With r2SCAN, we obtain for the (100) surface of ordered Sn0.5Ge0.5 in Pmna (6.4 Å film, hydrogen-capped) an ionization potential of 4.75 eV.